Simulation summary

crystal & system & theory & remark & absolute vacuum-level difference between the two surfaces [eV] \\
\hline
a free-standing (110) film of 8 cation layers cut from monoclinic (P21/c) ZrO2 & with 3 NH3 taken up on each face per 39 Å² cell & LDA on r2SCAN+rVV10 geometries & not checked against measurements; some molecules are loosely bound and turn easily; sensitive to the arrangement of H & 0.00 \\